Calculated properties

r²SCAN+U run on monoclinic AlCrW2O8 (space group Cm) finished: largest atomic moment = 2.42 μB, magnetisation = 0.00 T, lead of parallel spins over the best other order = -20 meV per magnetic atom
DFT-r2SCAN run on tetragonal MnFe2Co3 (space group P4/mmm) finished: largest atomic moment = 3.34 μB, magnetisation = 2.36 T, size of the spin polarisation at Fermi level = 78 %, lead of parallel spins over the best other order = 183 meV per magnetic atom
DFT-r2SCAN run on trigonal BiTiRuO6 (space group P312) finished: largest atomic moment = 1.54 μB, magnetisation = 0.00 T, lead of parallel spins over the best other order = -32 meV per magnetic atom
DFT-r2SCAN run on tetragonal YNbSi (space group P4/nmm) finished: largest atomic moment = 0.22 μB, magnetisation = 0.13 T, size of the spin polarisation at Fermi level = 31 %, lead of parallel spins over the best other order = 8 meV per magnetic atom